We ran r2SCAN molecular dynamics on the recoil ejection of N from the surface of bare tetragonal W2N(001), of the β-Mo2N type (single trajectory, topmost N bonded to 5 W atoms of the slab and given 8.519 eV of kinetic energy along the outward normal, 1.46 nm² supercell, T = 0 K) and found that its normal component of the N kinetic energy after 5.07 fs is 7.56 eV, its normal component of the N kinetic energy after 10.66 fs is 5.59 eV, its normal component of the N kinetic energy after 16.23 fs is 3.55 eV, its normal component of the N kinetic energy after 25.42 fs is 1.56 eV, its normal component of the N kinetic energy after 39.46 fs is 0.67 eV and its normal component of the N kinetic energy after 59.11 fs is 0.41 eV.